Computed values

## rhombohedral perovskite GaLaO3, under uniaxial strain of +1.5% in the [0001] direction, other dimensions fixed
GGA-PBE results
remark: doubtful
hole mass (harmonic mean over directions): 1.708 m_e

## GePH6F, 2D slab
GGA-PBEsol results
remark: doubtful
hole mass (harmonic mean over directions): 5.202 m_e